First-principles data

crystal  symmetry  system  theory  remark  result
H-terminated Si(100)-(2×1) (one H per dimer atom)  -  Mo atom (in Cl4HMo; bonded to H and 4 Cl) of reacted MoOCl4 (split into Cl4Mo (on H) and O (on Si)), coverage 0.85 per nm²  r²SCAN on r²SCAN+rVV10 geometries  other products may be lower; less sure, as electrons probably drifted into a level that the hole pulls down  final-state Bader charge of Mo, including the core-hole charge 1.53 e; local spin moment ms(Mo) with the core hole present 1.47 Bohr magnetons; screening electrons gained by the adsorbate with the core hole (Bader count, which overstates charge transfer) 0.37
NbAl₃  #139  Mo-on-Nb substitution (Mo_Nb)  r2SCAN  -  Mo Bader charge -1.86 e; local magnetic moment on Mo 0 Bohr magnetons; defect relaxation volume -4.3 Å^3; d_min(Mo-Al) 2.69 angstrom
bare Mo(110) slab  -  surface Mo atom (bonded to 10 Mo, and to N and Al of the adsorbate; 0.1 Å above the adsorbate-free surface's top heavy atom; one of 3 alike) beside intact adsorbed Al(NMe2)3, coverage 0.89 per nm²  r²SCAN on r²SCAN+rVV10 geometries  -  ground-state Bader charge of Mo 0.13 e; final-state Bader charge of Mo, including the core-hole charge -0.33 e; initial-state Mo 3d5/2 CLS range over like atoms (max − min) 0.14 eV
pristine p(2×2)-reconstructed Ge(100) with buckled dimers  -  Mo atom (bonded to O and 4 Cl) of intact adsorbed MoOCl4, coverage 0.78 per nm²  r²SCAN on r²SCAN+rVV10 geometries  at best metastable, as a reacted form is lower  ground-state Bader charge of Mo 1.88 e
clean Si-Co-Si trilayer-terminated CoSi₂(111)  -  Mo atom (bonded to O and 4 Cl, and to Si and Co of the surface) of intact adsorbed MoOCl4, coverage 0.91 per nm²  r²SCAN on r²SCAN+rVV10 geometries  partly dissociated, with a bond stretched by over 18%; at best metastable, as a reacted form is lower  ground-state Bader charge of Mo 1.57 e; final-state Bader charge of Mo, including the core-hole charge 1.20 e; ground-state spin moment on the molybdenum atom 1.69 Bohr magnetons; local spin moment ms(Mo) with the core hole present 1.50 Bohr magnetons; screening electrons gained by the adsorbate with the core hole (Bader count, which overstates charge transfer) 1.20
Ta₄N₃  #139  Mo hopping between interstitial positions, vacancy-ordered rock-salt structure  r2SCAN  -  QTAIM charge of Mo in the ground-state configuration -0.21 e; magnetic moment of the molybdenum atom in the minimum-energy configuration 0 Bohr magnetons; relaxation volume in the lowest-energy state 19.1 Å^3; shortest Mo-N distance in the lowest-energy state 2.30 angstrom; shortest Mo-Ta distance in the lowest-energy state 2.36 angstrom